{"formula": "Cu₃NiCo", "sg": "R3m, rhombohedral", "case": "(112̄0) surface, 7.4-Å-thick slab", "xc": "r²SCAN+rVV10", "remark": "doubtful: it includes the strain energy of another functional's geometry", "surface energy per unit area [J/m^2]": 2.44}
{"formula": "BiCuSr", "sg": "P6₃/mmc, hexagonal", "case": "(112̄0) surface, 6.9-Å-thick slab", "xc": "DFT-HSE06", "remark": "doubtful: it includes the strain energy of another functional's geometry", "surface energy per unit area [J/m^2]": 0.74}
{"formula": "VTiZr₂N₄", "sg": "R3m, rhombohedral", "case": "(112̄0) surface, 6.2-Å-thick slab", "xc": "DFT-HSE06", "remark": "doubtful: it includes the strain energy of another functional's geometry", "surface energy per unit area [J/m^2]": 2.46}
{"formula": "LiAg3Cl4", "sg": "I-42m", "case": "(100) surface, 14.5 Å film", "xc": "DFT-r2SCAN", "surface energy per unit area [J/m^2]": 0.31}